Calculated properties

1. otherwise uncovered Si(001)-2×1 surface, one Sn atom buried just below the reacting site, reaction Cl* + H* → HCl(g) (recombinative desorption) at the two atoms of one dimer (Si-Cl and Si-H), surface supercell of 2.36 nm²: transition-state theory on RPBE//r2SCAN+rVV10 (remark: r2SCAN+rVV10 missed its lab check on barriers; the products lie above the transition state; the saddle may be that of another motion) log10 of the rate constant of crossing the barrier in s⁻¹ (400 °C) -2.9, log10 of the rate constant of crossing the barrier in s⁻¹ (600 °C) 1.2, log10 of the rate constant of crossing the barrier in s⁻¹ (800 °C) 3.7, log10 of the rate constant of crossing the barrier in s⁻¹ (1000 °C) 5.4
2. the intermediate in the aqueous cleavage of the Si-O bond of Si(OSi(OH)3)2(OH)-OSi(OH)3 (a cluster model of SiO2) by HF2⁻, 3 further explicit waters, etchant at 1 mol/L, associative path; at this point: adduct: ωB97M-V/SMD//B3LYP-D4 Si-O Wiberg bond order (bond to the leaving group) 0.65, intrinsic atomic orbital charge on the central Si 1.92 e, intrinsic atomic orbital charge on the leaving O -1.02 e, Si-F Wiberg bond order (new bond) 0.45
3. gas-phase ion-pair formation e⁻ + Al(NMe2)2 → Al(NMe2)⁺ + NMe2⁻ + e⁻: PBE0-D3(BJ)//ωB97X-D3(BJ) (remark: not checked against measurements) thermochemical threshold energy at 0 K 9.27 eV
4. gallium arsenide (GaAs) in F-43m, compression ∥ [111], all other σ<sub>ij</sub> = 0: DFT (r2SCAN) (remark: not checked against measurements; in r2SCAN an instability sets in before the peak) ideal compressive strength (first peak of the true stress) 25.0 GPa, engineering compressive strain at the peak stress 20 %, ratio of the ideal strength to the Young's modulus 0.179
5. Si dangling bond (backed by two Si and one O) with added H near the interface of HfO2/SiO2 on Si(001), depth 0.5 Å in the Si, lower (001) face against SiO<sub>2</sub>, interface 4: hybrid DFT (HSE06) (remark: one site in one model; a lower structure may be missing; this method missed its lab check) binding energy (positive if bound) relative to a free H atom (charge 0 before and after) 3.64 eV, binding energy (positive if bound) relative to a free H atom (Fermi level at the VBM of Si) 3.39 eV, binding energy (positive if bound) relative to a free H atom (Fermi level at mid-gap of Si) 3.64 eV, binding energy (positive if bound) relative to a free H atom (Fermi level at the CBM of Si) 3.60 eV
6. gas-phase reaction GaH2(NEt2) → GaH2(NHEt) + C2H4: ωB97M(2)//PBE0-D3(BJ) (remark: not checked against measurements) reaction enthalpy at 298 K 75.7 kJ/mol
7. reaction Mo((CH3)3CN)2(N(CH3)2)2* → Mo((CH3)3CN)(N(CH3)2)2* + (CH3)3CN* on Mo(110) precovered with 4.6 NH per nm², A = 1.75 nm²: r2SCAN+rVV10//rev-vdW-DF2 (remark: the same calculation in rev-vdW-DF2 missed its lab check on clean surfaces' barriers) activation barrier from the adsorbed reactant 0.63 eV, energy of the transition state relative to the gas-phase reactant -3.35 eV, energy of the transition state less that on the clean surface, both relative to the gas 1.47 eV
8. C in Fd-3m, W on C's site, in its lowest form at each charge: DFT (r2SCAN) isotropic principal value of the elastic dipole (positive if it expands the crystal) (charge 0) 43.5 eV